First-principles data

| Compound | Case | Theory | Remark | (+1/0) charge transition level above the a-InGaZn4O7 VBM [eV] | (+1/-1) charge transition level above the a-InGaZn4O7 VBM [eV] |
|---|---|---|---|---|---|
| interstitial H near the interface of amorphous Al2O3 on amorphous InGaZn4O7 | 3.9 Å into the amorphous Al2O3 from interface 1, bonded to 1 O at charge +1, bonded to 2 Al at charge -1 | TASK | one site in one model; one charge is only metastable; the same calculation in HSE06 missed its lab check | 4.68 | 2.70 |